Simulation summary

HSE run on zinc-blende SiGe (F-43m), V_Si–B_Ge pair, an ordered alloy, charge -1, spin 1, about C3v symmetry, nucleus: Ge with 4 Si at 2.40 to 2.42 Å, 4.09 Å from the atom with the most spin, mean of 6 alike (remark: the ground state is unsure; the isotropic part lacks core polarization) finished: ⁷³Ge Fermi contact hyperfine interaction = -5.13 MHz, ⁷³Ge axial hyperfine parameter b (defined by A∥ = a + 2b) = -0.94 MHz
PBEsol on HSE06 geometries run on Ge, O_i–V_Ge pair, at the measured lattice, charge -1, spin 1/2, about Cs symmetry, nucleus: Ge with 3 Ge at 2.46 to 2.55 Å, with the most spin (remark: probably depends on the cell's size; sensitive to the k-mesh; the isotropic part lacks core polarization) finished: ⁷³Ge Fermi contact hyperfine interaction = -131 MHz, ⁷³Ge axial hyperfine parameter b (defined by A∥ = a + 2b) = -4.64 MHz
DD-PBE0 on HSE06 geometries run on rutile GeO2, point defect V_Ge, charge -2, spin 1, about Ci symmetry, nucleus: Ge with 6 O at 1.85 to 1.90 Å, 1.9 Å from the atom with the most spin, mean of 2 alike (remark: the isotropic part lacks core polarization) finished: ⁷³Ge Fermi contact hyperfine interaction = 5.81 MHz, ⁷³Ge axial hyperfine parameter b (defined by A∥ = a + 2b) = -0.12 MHz